Relaxed structures from a DFT study of W at the coincidence interface of Cu(111) with Ta-terminated trigonal Ta2N(0001)

They can include metastable forms and reference structures, such as a clean host or a free molecule. Learned potentials proposed many of the starting structures, and made any amorphous part.

A slab (Cu91N18Ta36W), relaxed in r2SCAN with the first 31 atoms held:
146
Lattice="8.849 2.1896 0 -6.3207 6.5687 0 0 0 35.14" pbc="T T F"
N -0.431 1.711 12.709
N 2.533 2.427 12.674
N 5.499 3.151 12.709
N -2.539 3.864 12.709
N 0.419 4.607 12.664
N 3.376 5.342 12.664
N -4.642 6.074 12.674
N -1.684 6.795 12.674
N 1.262 7.536 12.664
Ta 1.276 1.212 13.966
Ta 4.213 1.922 13.966
Ta 7.211 2.633 14.022
Ta -0.839 3.453 14.022
Ta 2.1 4.133 13.972
Ta 5.005 4.83 14.022
Ta -2.961 5.592 13.966
Ta 0.01 6.317 13.972
Ta 2.946 7.035 13.972
Cu 0.289 0.513 16.234
Cu 1.651 2.758 16.191
Cu 4.101 3.126 16.234
Cu 0.535 4.931 16.152
Cu -4.488 5.143 16.191
Cu -1.862 5.087 16.234
Cu 3.038 5.28 16.152
Cu -3.371 7.288 16.15
Cu 1.484 7.273 16.152
Cu -0.956 7.393 16.191
Cu -0.789 2.671 16.403
Cu 6.509 2.981 16.403
Cu 5.657 5.264 16.403
W 7.162 2.668 4.53
Ta 5.925 1.476 6.424
Ta 8.813 2.19 6.423
Ta 6.749 4.335 6.423
Ta 0.854 2.923 6.5
Ta 3.773 3.645 6.5
Ta -1.271 5.099 6.504
Ta 1.689 5.81 6.505
Ta 4.638 6.562 6.506
Ta -3.371 7.284 6.504
N -0.433 1.684 7.767
N 2.526 2.427 7.785
N 5.489 3.15 7.767
N -2.537 3.919 7.792
N 0.425 4.608 7.786
N 3.369 5.337 7.787
N -4.6 6.062 7.791
N -1.715 6.774 7.79
N 1.26 7.545 7.766
Ta 1.268 1.202 9.042
Ta 4.211 1.929 9.042
Ta 7.161 2.665 9.04
Ta -0.847 3.4 9.045
Ta 5.058 4.862 9.045
Ta -0.008 6.312 9.043
Ta 2.955 7.046 9.044
Ta 2.108 4.126 9.054
Ta -2.951 5.585 9.087
Ta 0.839 2.905 11.398
Ta 3.796 3.634 11.399
Ta 6.742 4.368 11.422
Ta -1.266 5.095 11.411
Ta 1.686 5.828 11.389
Ta 4.637 6.553 11.41
Ta -3.372 7.292 11.403
Ta -0.422 8.022 11.401
Ta 2.531 8.753 11.402
Cu 2.962 2.173 18.297
Cu 7.943 2.17 18.34
Cu -0.8 4.32 18.339
Cu 1.741 4.354 18.255
Cu 4.237 4.43 18.339
Cu 0.381 6.52 18.255
Cu -4.633 6.572 18.297
Cu -2.118 6.553 18.297
Cu 2.936 6.614 18.256
Cu 0.467 2.128 18.39
Cu 5.412 2.168 18.389
Cu -3.347 4.434 18.39
Cu 6.743 4.37 18.468
Cu 1.686 5.826 20.331
Cu -0.83 1.439 20.44
Cu 1.704 1.441 20.412
Cu 4.2 1.435 20.412
Cu 0.439 3.638 20.392
Cu 2.954 3.635 20.372
Cu 5.464 3.632 20.439
Cu -2.104 3.653 20.44
Cu -3.374 5.846 20.413
Cu -0.846 5.825 20.373
Cu 4.205 5.843 20.391
Cu 0.414 8.001 20.391
Cu 2.95 8.021 20.372
Cu 0.422 5.098 22.439
Cu 2.943 5.091 22.438
Cu 1.687 7.276 22.437
Cu 0.427 0.706 22.472
Cu -0.84 2.905 22.476
Cu 1.685 2.903 22.46
Cu 4.204 2.9 22.473
Cu 6.741 2.896 22.475
Cu -4.638 5.093 22.46
Cu -2.107 5.102 22.473
Cu 5.472 5.094 22.476
Cu -3.373 7.282 22.484
Cu -0.845 7.28 22.461
Cu 0.418 2.172 24.531
Cu 2.942 2.176 24.536
Cu 5.472 2.175 24.531
Cu 8.004 2.168 24.524
Cu -3.374 4.366 24.53
Cu -0.843 4.367 24.523
Cu 1.68 4.366 24.514
Cu 4.204 4.366 24.524
Cu 6.738 4.363 24.532
Cu -4.638 6.55 24.536
Cu -2.109 6.556 24.536
Cu 0.419 6.554 24.514
Cu 2.945 6.552 24.515
Cu -0.849 1.435 26.583
Cu 1.679 1.437 26.59
Cu 4.207 1.439 26.59
Cu -2.111 3.629 26.583
Cu 0.415 3.628 26.581
Cu 2.94 3.629 26.584
Cu 5.469 3.63 26.584
Cu -3.376 5.817 26.591
Cu -0.846 5.819 26.583
Cu 1.679 5.818 26.577
Cu 4.206 5.818 26.582
Cu 0.415 8.006 26.581
Cu 2.944 8.004 26.584
Cu 0.414 0.705 28.627
Cu -0.849 2.895 28.624
Cu 1.678 2.896 28.626
Cu 4.207 2.897 28.627
Cu 6.735 2.896 28.623
Cu -4.641 5.084 28.627
Cu -2.111 5.086 28.627
Cu 0.416 5.085 28.622
Cu 2.943 5.086 28.624
Cu 5.471 5.087 28.624
Cu -3.377 7.275 28.632
Cu -0.848 7.276 28.625
Cu 1.679 7.274 28.623

A slab (Cu91N18Ta36W), relaxed in r2SCAN with the first 31 atoms held:
146
Lattice="8.849 2.1896 0 -6.3207 6.5687 0 0 0 35.14" pbc="T T F"
N -0.431 1.711 12.709
N 2.533 2.427 12.674
N 5.499 3.151 12.709
N -2.539 3.864 12.709
N 0.419 4.607 12.664
N 3.376 5.342 12.664
N -4.642 6.074 12.674
N -1.684 6.795 12.674
N 1.262 7.536 12.664
Ta 1.276 1.212 13.966
Ta 4.213 1.922 13.966
Ta 7.211 2.633 14.022
Ta -0.839 3.453 14.022
Ta 2.1 4.133 13.972
Ta 5.005 4.83 14.022
Ta -2.961 5.592 13.966
Ta 0.01 6.317 13.972
Ta 2.946 7.035 13.972
Cu 0.289 0.513 16.234
Cu 1.651 2.758 16.191
Cu 4.101 3.126 16.234
Cu 0.535 4.931 16.152
Cu -4.488 5.143 16.191
Cu -1.862 5.087 16.234
Cu 3.038 5.28 16.152
Cu -3.371 7.288 16.15
Cu 1.484 7.273 16.152
Cu -0.956 7.393 16.191
Cu -0.789 2.671 16.403
Cu 6.509 2.981 16.403
Cu 5.657 5.264 16.403
W -2.53 3.887 4.535
Ta -2.113 2.203 6.431
Ta -4.191 4.362 6.434
Ta -1.282 5.082 6.434
Ta 0.831 2.913 6.462
Ta 3.802 3.648 6.462
Ta 1.686 5.827 6.524
Ta -3.368 7.277 6.46
Ta -0.423 8.02 6.517
Ta 2.528 8.751 6.517
N 2.529 2.423 7.746
N -0.398 1.701 7.786
N 5.453 3.15 7.786
N -2.528 3.881 7.823
N 0.437 4.589 7.787
N 3.369 5.315 7.787
N -4.626 6.099 7.785
N -1.707 6.821 7.786
N 1.263 7.535 7.787
Ta 7.162 2.668 9.037
Ta -0.002 6.313 9.035
Ta 2.951 7.046 9.035
Ta 1.273 1.216 9.056
Ta 4.202 1.941 9.057
Ta -0.829 3.391 9.062
Ta 2.111 4.115 9.059
Ta 5.047 4.847 9.063
Ta -2.953 5.599 9.058
Ta 0.84 2.905 11.409
Ta 3.797 3.634 11.411
Ta 6.743 4.366 11.424
Ta -1.268 5.098 11.403
Ta 1.685 5.828 11.383
Ta 4.638 6.556 11.402
Ta -3.371 7.287 11.402
Ta -0.421 8.022 11.393
Ta 2.53 8.751 11.393
Cu 2.963 2.175 18.297
Cu 7.944 2.172 18.34
Cu -0.799 4.322 18.339
Cu 1.742 4.356 18.255
Cu 4.238 4.432 18.339
Cu 0.382 6.522 18.256
Cu -4.633 6.574 18.297
Cu -2.118 6.555 18.297
Cu 2.937 6.616 18.256
Cu 0.468 2.13 18.39
Cu 5.412 2.17 18.389
Cu -3.346 4.436 18.389
Cu 6.744 4.372 18.468
Cu 1.687 5.83 20.332
Cu -0.829 1.442 20.44
Cu 1.705 1.445 20.412
Cu 4.201 1.439 20.412
Cu 0.441 3.641 20.392
Cu 2.955 3.638 20.372
Cu 5.465 3.636 20.439
Cu -2.103 3.657 20.44
Cu -3.373 5.849 20.412
Cu -0.845 5.828 20.372
Cu 4.206 5.846 20.391
Cu 0.414 8.004 20.392
Cu 2.951 8.025 20.373
Cu 0.423 5.103 22.439
Cu 2.944 5.096 22.438
Cu 1.688 7.281 22.438
Cu 0.428 0.711 22.472
Cu -0.839 2.91 22.476
Cu 1.687 2.908 22.46
Cu 4.205 2.904 22.473
Cu 6.742 2.901 22.476
Cu -4.637 5.097 22.46
Cu -2.106 5.106 22.473
Cu 5.473 5.099 22.476
Cu -3.372 7.287 22.485
Cu -0.844 7.285 22.461
Cu 0.42 2.178 24.531
Cu 2.944 2.182 24.536
Cu 5.473 2.18 24.532
Cu 8.005 2.174 24.525
Cu -3.373 4.371 24.531
Cu -0.842 4.373 24.524
Cu 1.681 4.371 24.515
Cu 4.206 4.371 24.524
Cu 6.739 4.369 24.533
Cu -4.636 6.556 24.536
Cu -2.107 6.562 24.536
Cu 0.42 6.56 24.515
Cu 2.947 6.557 24.515
Cu -0.848 1.442 26.584
Cu 1.68 1.443 26.591
Cu 4.208 1.446 26.591
Cu -2.109 3.635 26.584
Cu 0.417 3.634 26.581
Cu 2.941 3.635 26.584
Cu 5.47 3.636 26.584
Cu -3.374 5.823 26.591
Cu -0.845 5.825 26.584
Cu 1.681 5.824 26.577
Cu 4.208 5.824 26.582
Cu 0.417 8.013 26.582
Cu 2.946 8.011 26.585
Cu 0.416 0.711 28.628
Cu -0.847 2.902 28.624
Cu 1.68 2.902 28.627
Cu 4.208 2.904 28.628
Cu 6.736 2.903 28.624
Cu -4.64 5.091 28.628
Cu -2.11 5.092 28.627
Cu 0.418 5.092 28.623
Cu 2.944 5.092 28.624
Cu 5.473 5.093 28.625
Cu -3.376 7.281 28.632
Cu -0.846 7.282 28.626
Cu 1.681 7.28 28.624

A slab (Cu90N18Ta36W), relaxed in r2SCAN with the first 31 atoms held:
145
Lattice="8.849 2.1896 0 -6.3207 6.5687 0 0 0 35.14" pbc="T T F"
N -0.431 1.711 12.709
N 2.533 2.427 12.674
N 5.499 3.151 12.709
N -2.539 3.864 12.709
N 0.419 4.607 12.664
N 3.376 5.342 12.664
N -4.642 6.074 12.674
N -1.684 6.795 12.674
N 1.262 7.536 12.664
Ta 1.276 1.212 13.966
Ta 4.213 1.922 13.966
Ta 7.211 2.633 14.022
Ta -0.839 3.453 14.022
Ta 2.1 4.133 13.972
Ta 5.005 4.83 14.022
Ta -2.961 5.592 13.966
Ta 0.01 6.317 13.972
Ta 2.946 7.035 13.972
Cu 0.289 0.513 16.234
Cu 1.651 2.758 16.191
Cu 4.101 3.126 16.234
Cu 0.535 4.931 16.152
Cu -4.488 5.143 16.191
Cu -1.862 5.087 16.234
Cu 3.038 5.28 16.152
Cu -3.371 7.288 16.15
Cu 1.484 7.273 16.152
Cu -0.956 7.393 16.191
Cu -0.789 2.671 16.403
Cu 6.509 2.981 16.403
Cu 5.657 5.264 16.403
Ta 0.841 2.912 6.503
Ta 3.793 3.642 6.503
Ta 6.742 4.372 6.499
Ta -1.265 5.1 6.503
Ta 1.685 5.832 6.508
Ta 4.635 6.56 6.503
Ta -3.372 7.291 6.502
Ta -0.421 8.022 6.503
Ta 2.527 8.752 6.502
N -0.424 1.694 7.779
N 2.528 2.424 7.778
N 5.48 3.156 7.779
N -2.527 3.881 7.779
N 0.42 4.611 7.78
N 3.374 5.342 7.78
N -4.635 6.074 7.778
N -1.686 6.803 7.779
N 1.263 7.536 7.78
Ta 1.264 1.208 9.039
Ta 4.214 1.937 9.039
Ta 7.163 2.667 9.043
Ta -0.842 3.396 9.043
Ta 2.108 4.127 9.042
Ta 5.057 4.857 9.043
Ta -2.95 5.586 9.039
Ta -0.001 6.315 9.042
Ta 2.949 7.047 9.041
Ta 0.839 2.905 11.396
Ta 3.797 3.634 11.397
Ta 6.742 4.368 11.417
Ta -1.27 5.097 11.397
Ta 1.685 5.828 11.388
Ta 4.64 6.555 11.397
Ta -3.371 7.288 11.389
Ta -0.422 8.023 11.396
Ta 2.53 8.753 11.397
Cu 2.962 2.171 18.296
Cu 7.943 2.166 18.342
Cu -0.803 4.318 18.337
Cu 1.742 4.351 18.258
Cu 4.237 4.429 18.339
Cu 0.383 6.516 18.257
Cu -4.634 6.569 18.298
Cu -2.118 6.55 18.296
Cu 2.937 6.612 18.256
Cu 0.471 2.126 18.387
Cu 5.412 2.165 18.389
Cu -3.346 4.431 18.392
Cu 6.743 4.363 18.466
Cu 1.689 5.821 20.335
Cu -0.824 1.436 20.435
Cu 1.706 1.437 20.412
Cu 4.201 1.431 20.412
Cu -2.103 3.644 20.436
Cu 0.437 3.635 20.388
Cu 2.955 3.63 20.374
Cu 5.464 3.627 20.439
Cu -3.373 5.841 20.415
Cu -0.845 5.821 20.373
Cu 4.206 5.84 20.395
Cu 0.414 7.997 20.392
Cu 2.949 8.016 20.375
Cu 0.422 5.095 22.439
Cu 2.945 5.085 22.444
Cu 1.688 7.271 22.443
Cu 0.431 0.702 22.472
Cu -0.838 2.899 22.473
Cu 1.684 2.9 22.455
Cu 4.206 2.893 22.477
Cu 6.747 2.891 22.47
Cu -4.636 5.089 22.465
Cu -2.106 5.092 22.466
Cu 5.473 5.086 22.476
Cu -3.371 7.278 22.488
Cu -0.845 7.275 22.464
Cu 0.421 2.168 24.524
Cu 2.941 2.176 24.546
Cu 5.484 2.166 24.54
Cu 8.017 2.163 24.525
Cu -3.375 4.351 24.531
Cu -0.841 4.359 24.516
Cu 1.679 4.366 24.515
Cu 4.208 4.359 24.53
Cu 6.744 4.357 24.526
Cu -4.635 6.545 24.542
Cu -2.11 6.541 24.544
Cu 0.422 6.547 24.519
Cu 2.948 6.545 24.522
Cu -0.853 1.436 26.581
Cu 1.65 1.418 26.611
Cu -2.097 3.633 26.579
Cu 0.424 3.616 26.577
Cu 2.923 3.653 26.61
Cu 5.477 3.663 26.604
Cu -3.382 5.78 26.615
Cu -0.81 5.795 26.603
Cu 1.685 5.826 26.586
Cu 4.202 5.81 26.592
Cu 0.456 8.01 26.607
Cu 2.959 7.996 26.595
W 4.212 1.435 26.721
Cu 0.4 0.696 28.644
Cu -0.842 2.894 28.623
Cu 1.677 2.897 28.646
Cu 6.748 2.9 28.644
Cu -2.103 5.076 28.645
Cu 0.44 5.071 28.637
Cu 5.483 5.108 28.638
Cu -4.649 5.074 28.659
Cu 2.948 5.103 28.655
Cu 1.702 7.266 28.654
Cu 4.216 2.928 28.755
Cu -3.398 7.261 28.761
Cu -0.817 7.256 28.756

A slab (Cu90N18Ta36W), relaxed in r2SCAN with the first 31 atoms held:
145
Lattice="8.849 2.1896 0 -6.3207 6.5687 0 0 0 35.14" pbc="T T F"
N -0.431 1.711 12.709
N 2.533 2.427 12.674
N 5.499 3.151 12.709
N -2.539 3.864 12.709
N 0.419 4.607 12.664
N 3.376 5.342 12.664
N -4.642 6.074 12.674
N -1.684 6.795 12.674
N 1.262 7.536 12.664
Ta 1.276 1.212 13.966
Ta 4.213 1.922 13.966
Ta 7.211 2.633 14.022
Ta -0.839 3.453 14.022
Ta 2.1 4.133 13.972
Ta 5.005 4.83 14.022
Ta -2.961 5.592 13.966
Ta 0.01 6.317 13.972
Ta 2.946 7.035 13.972
Cu 0.289 0.513 16.234
Cu 1.651 2.758 16.191
Cu 4.101 3.126 16.234
Cu 0.535 4.931 16.152
Cu -4.488 5.143 16.191
Cu -1.862 5.087 16.234
Cu 3.038 5.28 16.152
Cu -3.371 7.288 16.15
Cu 1.484 7.273 16.152
Cu -0.956 7.393 16.191
Cu -0.789 2.671 16.403
Cu 6.509 2.981 16.403
Cu 5.657 5.264 16.403
W 7.162 2.667 4.53
Ta 5.924 1.476 6.425
Ta 8.813 2.19 6.423
Ta 6.749 4.335 6.423
Ta 0.854 2.923 6.5
Ta 3.773 3.646 6.5
Ta -1.271 5.099 6.504
Ta 1.689 5.81 6.505
Ta 4.638 6.562 6.506
Ta -3.371 7.284 6.504
N -0.433 1.684 7.767
N 2.526 2.427 7.785
N 5.489 3.15 7.767
N -2.538 3.919 7.792
N 0.424 4.608 7.786
N 3.369 5.337 7.786
N -4.6 6.061 7.791
N -1.715 6.774 7.79
N 1.26 7.545 7.766
Ta 1.268 1.202 9.042
Ta 4.211 1.929 9.041
Ta 7.161 2.665 9.04
Ta -0.847 3.4 9.045
Ta 5.058 4.862 9.045
Ta -0.008 6.312 9.043
Ta 2.955 7.046 9.044
Ta 2.108 4.126 9.054
Ta -2.951 5.586 9.087
Ta 0.839 2.905 11.398
Ta 3.796 3.634 11.399
Ta 6.742 4.368 11.422
Ta -1.266 5.095 11.411
Ta 1.686 5.828 11.389
Ta 4.637 6.553 11.41
Ta -3.372 7.292 11.403
Ta -0.422 8.022 11.401
Ta 2.531 8.753 11.402
Cu 2.962 2.17 18.297
Cu 7.944 2.168 18.339
Cu -0.8 4.318 18.339
Cu 1.741 4.352 18.256
Cu 4.238 4.427 18.341
Cu 0.382 6.518 18.257
Cu -4.633 6.57 18.297
Cu -2.117 6.55 18.297
Cu 2.937 6.612 18.257
Cu 0.467 2.126 18.39
Cu 5.412 2.166 18.389
Cu -3.347 4.431 18.39
Cu 6.743 4.368 18.468
Cu 1.687 5.823 20.333
Cu -0.833 1.435 20.441
Cu 1.702 1.437 20.412
Cu 4.199 1.431 20.411
Cu -2.105 3.65 20.439
Cu 0.438 3.634 20.392
Cu 2.953 3.63 20.373
Cu 5.465 3.627 20.441
Cu -3.375 5.842 20.412
Cu -0.845 5.822 20.373
Cu 4.205 5.838 20.392
Cu 0.414 7.998 20.392
Cu 2.95 8.018 20.372
Cu 0.422 5.095 22.439
Cu 2.944 5.086 22.439
Cu 1.688 7.274 22.439
Cu 0.423 0.702 22.473
Cu -0.842 2.902 22.477
Cu 1.684 2.898 22.461
Cu 4.205 2.893 22.475
Cu 6.741 2.893 22.484
Cu -4.638 5.087 22.457
Cu -2.106 5.1 22.469
Cu 5.473 5.088 22.476
Cu -3.374 7.279 22.482
Cu -0.844 7.279 22.46
Cu 0.411 2.163 24.529
Cu 2.94 2.167 24.534
Cu 5.474 2.17 24.542
Cu 8.002 2.163 24.535
Cu -3.371 4.358 24.523
Cu -0.844 4.364 24.521
Cu 1.68 4.36 24.512
Cu 4.211 4.355 24.523
Cu 6.738 4.355 24.543
Cu -4.641 6.543 24.529
Cu 2.948 6.545 24.512
Cu -2.109 6.554 24.529
Cu 0.42 6.556 24.513
Cu -0.868 1.418 26.62
Cu 1.675 1.431 26.577
Cu 4.213 1.438 26.589
Cu -2.109 3.615 26.581
Cu 0.418 3.619 26.571
Cu 2.943 3.626 26.574
Cu 5.49 3.611 26.62
Cu -3.375 5.81 26.576
Cu -0.843 5.816 26.57
Cu 1.676 5.813 26.567
Cu 4.208 5.808 26.568
Cu 0.416 8.023 26.617
Cu 2.937 8.001 26.582
Cu 0.44 0.698 28.595
Cu -0.836 2.913 28.593
Cu 1.67 2.89 28.622
Cu 4.183 2.891 28.596
Cu -4.644 5.085 28.622
Cu -2.114 5.075 28.622
Cu 0.421 5.088 28.619
Cu 2.948 5.072 28.62
Cu 5.461 5.105 28.591
Cu -0.861 7.25 28.593
Cu 1.694 7.247 28.592
Cu -3.37 7.269 28.627

A slab (Cu90N18Ta36W, net moment 0.9 μB), relaxed in r2SCAN with the first 31 atoms held:
145
Lattice="8.849 2.1896 0 -6.3207 6.5687 0 0 0 35.14" pbc="T T F"
N -0.431 1.711 12.709
N 2.533 2.427 12.674
N 5.499 3.151 12.709
N -2.539 3.864 12.709
N 0.419 4.607 12.664
N 3.376 5.342 12.664
N -4.642 6.074 12.674
N -1.684 6.795 12.674
N 1.262 7.536 12.664
Ta 1.276 1.212 13.966
Ta 4.213 1.922 13.966
Ta 7.211 2.633 14.022
Ta -0.839 3.453 14.022
Ta 2.1 4.133 13.972
Ta 5.005 4.83 14.022
Ta -2.961 5.592 13.966
Ta 0.01 6.317 13.972
Ta 2.946 7.035 13.972
Cu 0.289 0.513 16.234
Cu 1.651 2.758 16.191
Cu 4.101 3.126 16.234
Cu 0.535 4.931 16.152
Cu -4.488 5.143 16.191
Cu -1.862 5.087 16.234
Cu 3.038 5.28 16.152
Cu -3.371 7.288 16.15
Cu 1.484 7.273 16.152
Cu -0.956 7.393 16.191
Cu -0.789 2.671 16.403
Cu 6.509 2.981 16.403
Cu 5.657 5.264 16.403
Ta 0.84 2.911 6.503
Ta 3.793 3.641 6.503
Ta 6.741 4.371 6.499
Ta -1.265 5.099 6.503
Ta 1.685 5.83 6.508
Ta 4.635 6.559 6.504
Ta -3.372 7.29 6.502
Ta -0.422 8.021 6.503
Ta 2.526 8.751 6.502
N -0.425 1.693 7.779
N 2.528 2.422 7.778
N 5.479 3.154 7.78
N -2.527 3.88 7.78
N 0.419 4.61 7.78
N 3.373 5.341 7.78
N -4.636 6.072 7.778
N -1.686 6.802 7.778
N 1.263 7.535 7.78
Ta 1.264 1.207 9.038
Ta 4.214 1.936 9.039
Ta 7.162 2.666 9.043
Ta -0.842 3.394 9.043
Ta 2.108 4.126 9.042
Ta 5.057 4.856 9.043
Ta -2.951 5.585 9.039
Ta -0.001 6.314 9.041
Ta 2.949 7.046 9.041
Ta 0.838 2.905 11.396
Ta 3.797 3.634 11.398
Ta 6.742 4.368 11.417
Ta -1.27 5.096 11.397
Ta 1.685 5.828 11.388
Ta 4.64 6.555 11.396
Ta -3.371 7.287 11.388
Ta -0.422 8.022 11.396
Ta 2.53 8.752 11.397
Cu 2.962 2.169 18.296
Cu 7.942 2.164 18.34
Cu -0.802 4.315 18.34
Cu 1.74 4.349 18.256
Cu 4.238 4.427 18.337
Cu -2.119 6.548 18.298
Cu 0.378 6.516 18.252
Cu -4.634 6.567 18.298
Cu 2.935 6.609 18.257
Cu 0.467 2.12 18.386
Cu 5.411 2.164 18.389
Cu -3.348 4.429 18.393
Cu 6.743 4.365 18.468
Cu 1.68 5.821 20.327
Cu -0.832 1.431 20.439
Cu 1.702 1.435 20.414
Cu 4.198 1.428 20.412
Cu -2.107 3.647 20.442
Cu 0.437 3.626 20.387
Cu 2.955 3.63 20.368
Cu 5.462 3.627 20.439
Cu -3.377 5.839 20.418
Cu -0.849 5.817 20.374
Cu 4.202 5.837 20.394
Cu 0.411 7.993 20.391
Cu 2.948 8.014 20.373
Cu 0.418 5.08 22.433
Cu 2.934 5.086 22.433
Cu 1.684 7.264 22.436
Cu 0.429 0.698 22.472
Cu -0.841 2.896 22.474
Cu 1.69 2.897 22.456
Cu 4.2 2.891 22.471
Cu 6.739 2.886 22.472
Cu -4.64 5.084 22.467
Cu -2.111 5.091 22.481
Cu 5.467 5.088 22.477
Cu -3.374 7.273 22.492
Cu -0.849 7.266 22.461
Cu 0.428 2.166 24.522
Cu 2.944 2.164 24.546
Cu 5.464 2.157 24.515
Cu 8.008 2.153 24.508
Cu -3.38 4.354 24.545
Cu -0.848 4.351 24.532
Cu 1.677 4.352 24.519
Cu 4.19 4.359 24.515
Cu 6.734 4.356 24.517
Cu 0.417 6.527 24.505
Cu 2.941 6.541 24.523
Cu -4.637 6.54 24.551
Cu -2.112 6.54 24.55
Cu -0.841 1.425 26.555
Cu 1.681 1.427 26.604
Cu 4.207 1.431 26.609
Cu -2.11 3.613 26.601
Cu 0.416 3.617 26.594
Cu 2.936 3.619 26.598
Cu 5.46 3.624 26.557
Cu -3.377 5.805 26.615
Cu -0.848 5.801 26.597
Cu 1.677 5.803 26.59
Cu 4.2 5.809 26.596
Cu 0.411 7.985 26.554
Cu 2.938 7.992 26.602
Cu 1.66 2.886 28.647
W 6.733 2.884 28.618
Cu -2.123 5.055 28.65
Cu 0.425 5.088 28.642
Cu 2.948 5.059 28.644
Cu 0.44 0.716 28.676
Cu -0.849 2.914 28.675
Cu 4.179 2.872 28.679
Cu -4.655 5.093 28.652
Cu 5.436 5.089 28.671
Cu -0.844 7.228 28.673
Cu 1.703 7.248 28.673
Cu -3.357 7.264 28.656
